First-principles data

1. amorphous InGaZnO4 (a-InGaZnO4), Ga atom (with a share of the trapped electrons; neighbours O at 1.86, 1.89 and 1.91 Å; nearest metal Ga at 2.53 Å; 1.38 Å from the defect) at an O vacancy (charge 0; the missing O was bonded to 2 Ga and 1 Zn; nearest metals Ga at 1.4 Å, Ga at 1.5 Å, Zn at 2.8 Å, In at 2.9 Å and In at 3.4 Å): LAK ΔSCF on r2SCAN geometries (remark: not checked against measurements; a learned potential made the glass; includes a lasting rearrangement of the glass) core-level Ga 2p binding-energy shift (relative to its element's mean in the defect-free film) -0.60 eV